Simulation summary

Si-I, substitutional In atom, charge 0, spin 1/2, about Cs symmetry / PBEsol on HSE06 geometries (remark: the cell is far too small for this state) / net unpaired spin on all indium atoms combined: 0.04 electrons / net unpaired spin on all silicon atoms combined: 0.96 electrons
bixbyite In₂O₃ (space group Ia3̄), In vacancy, charge +2, spin 3/2, on the In site with 6 O at a mean 2.19 Å, about C2 symmetry / PBEsol on HSE06 geometries (remark: a lower, rearranged state exists; the state is in doubt; the ground state is unsure; not a gapped ground state in this method) / net unpaired spin on all indium atoms combined: -0.03 electrons / net unpaired spin on all oxygen atoms combined: 3.03 electrons